Calculated properties

compound & symmetry & system & expt. & functional & remark & result \\
\hline
PbGeSe3 & R3m & - & - & rev-vdW-DF2 & - & density of states within about 0.2 eV of the Fermi energy 0.459 states/eV per atom \\
monoclinic ZrO2 & P21/c & +1.5% biaxial strain in the (001) plane & - & rigid-ion Morse (force field) & - & E$_{strain}$ 8.742 meV/atom; avg. in-plane stress (+ = tension) 7.842 GPa \\
WMoTe$_4$ & - & nanosheet & - & PBE+U & - & calculated VBM–CBM gap 0.98 eV \\
tetragonal TiVCN & P4/mmm & uniaxial strain ∥ [001]: +3%, transverse dimensions constant & - & CHGNet 0.3.0 (machine-learned potential) & - & E$_{strain}$ 6.946 meV/atom; uniaxial stress σ (positive in tension) 7.125 GPa \\
WMo3Te8 & P-6m2 & -1% uniaxial strain along [11-20] & - & rVV10 & - & calculated VBM–CBM gap 0.70 eV \\
orthorhombic antimony tritelluride & Pnma & - & Sb2Te3 (R-3m): bulk modulus = 44.8 GPa (single crystal) & PET-OMAD-S+D3(BJ) (machine-learned potential) & - & bulk modulus 37 GPa \\
hexagonal PtPb & - & +0.5% biaxial strain parallel to (10$\bar{1}$0) & - & DFT (PBEsol) & - & density of states within about 0.2 eV of the Fermi energy 0.489 states/eV per atom; mean magnitude of the group velocity on the Fermi surface 7.890 10⁵ m/s; E$_{strain}$ 0.468 meV/atom; avg. in-plane stress (+ = tension) 0.762 GPa \\
hexagonal TaWCu$_6$ & P$\bar{6}$m2 & - & - & PET-OMat-S (machine-learned potential) & - & volume per atom 13.2 Å³/atom \\
orthorhombic MgHgF$_4$ & Cmmm & +0.8% biaxial strain parallel to (100) & - & DFT-LDA & - & E$_{strain}$ 0.960 meV/atom; avg. in-plane stress (+ = tension) 1.901 GPa \\
rhombohedral MgCdSnGeO$_6$ & R3 & +1% [1$\bar{1}$00] uniaxial strain & - & HSE06@PBE & - & calculated minimum direct band gap 3.192 eV \\
Ti2TaW3 & P3m1 & +0.8% biaxial strain in the (0001) plane & - & r2SCAN meta-GGA & - & density of states within about 0.2 eV of the Fermi energy 0.986 states/eV per atom; E$_{strain}$ 2.143 meV/atom; avg. in-plane stress (+ = tension) 2.741 GPa \\
hexagonal HfTaN$_2$ & P$\bar{6}$m2 & +0.5% [0001] uniaxial strain & - & DFT (PBEsol) & - & strain averaged over the two transverse directions -0.110 % \\
monoclinic Na$_6$LiAgS$_4$ & C2/m & - & - & DFT (PBEsol) & - & formation enthalpy -0.96 eV per atom \\
FeNbO4 & Cmmm & - & - & DFT (PBEsol) & not the ground state & formation enthalpy -2.08 eV per atom \\
monoclinic AuScO$_3$ & C2/c & - & - & SCAN & doubtful: it includes the strain energy of another functional's geometry & formation enthalpy -2.00 eV per atom \\
hexagonal V$_2$SiN$_2$S$_2$ & P$\bar{6}$m2 & - & - & r²SCAN+rVV10 & - & calculated VBM–CBM gap 0.00 eV \\
monoclinic Ag$_5$CuSn$_2$ & Pm & - & - & PBE+D3 & - & formation enthalpy 0.00 eV per atom \\
KLaHf2O6 & Fm-3m & - & - & LDA+U & - & bulk modulus 190 GPa \\
rhombohedral GaAlN$_2$ & R3m & sheared by +4.5% between the [11$\bar{2}$0] and [1$\bar{1}$00] axes & - & DFT (PBEsol) & - & E$_{strain}$ 9.085 meV/atom; shearing stress 5.920 GPa \\
orthorhombic Co$_3$IrSi$_8$ & Cmmm & at 4 GPa & - & DFT (PBE) & - & lattice parameter a 7.614 angstrom; lattice constant b 10.94 angstrom; unit-cell parameter c 3.804 angstrom; D$_{calc}$ 6.224 g/cc; average nearest-neighbour interatomic distance 2.309 angstrom; average distance from the Ir site to its 8 nearest neighbors 2.437 angstrom \\
tetragonal GeSiO$_4$ & P$\bar{4}$2$_1$m & - & - & WC & - & calculated minimum direct band gap 2.570 eV \\
ordered GeS$_{0.25}$Se$_{0.25}$Te$_{0.5}$ & No. 6 & - & - & GW (G0W0 from PBE) & - & calculated VBM–CBM gap 0.71 eV \\
monoclinic CoIr$_2$NiSi$_4$ & Pm & - & - & DFT (PBE) & - & lattice parameter a 5.305 angstrom; lattice constant b 3.324 angstrom; unit-cell parameter c 6.086 angstrom; D$_{calc}$ 9.506 g/cc; average nearest-neighbour interatomic distance 2.353 angstrom; β (conventional cell) 90.05 degrees \\
trigonal Ba$_2$CrMnO$_6$ & P$\bar{3}$m1 & +2% biaxial strain parallel to (0001) & - & PW91 & - & calculated VBM–CBM gap 0.00 eV \\